acetylacetonate (acac) adlayer on Ir(111), 1.03 nm² cell, acac: acetylacetonate; RPBE//rev-vdW-DF2 (remark: not checked against measurements; at best metastable in rev-vdW-DF2; a forced packing, past saturation); adlayer formation energy per adsorbate at 4.8 nm⁻², from CH4(g), H2O(g) and H2(g): 8.45 eV
overlayer of SiH3 on Si-terminated C49-TiSi2(021) (a < c < b setting), supercell area of 1.36 nm²; rev-vdW-DF2 (remark: not checked against measurements; the surface itself rearranges); adsorbate formation energy averaged over the layer, 8.1 nm⁻², with chemical potentials set by SiH4(g) and H2(g): -0.35 eV